[PBEsol ΔSCF on r2SCAN+rVV10 geometries] α-cristobalite SiO2(101) with 4.9 single silanols per nm², C atom (in a molecule with no bond to the surface; bonded to 3 H and C; one of 2 alike) of intact adsorbed acetone, coverage 0.61 per nm² (remark: not checked against measurements): core-level C 1s binding-energy shift (relative to C bonded to 3 H and C in gaseous acetone) = -0.01 eV